the reaction C2H4* → CH2CH* + H* on Ir(100) was studied in optB88-vdW//rev-vdW-DF2 (remark: not checked against measurements), where its reaction energy (each species adsorbed separately) equals -0.24 eV.